DFT results

formula, case, functional, remark, momentum-transfer cross section (at 100 eV) [Å²], momentum-transfer cross section (at 300 eV) [Å²], momentum-transfer cross section (at 1000 eV) [Å²], momentum-transfer cross section (at 3000 eV) [Å²]
an isolated pair of neutral B and Fe atoms, "lowest electronic state found, classical scattering by the repulsive part of the potential, by centre-of-mass energy", scalar-relativistic r²SCAN, not checked against measurements, 1.72, 0.980, 0.430, 0.174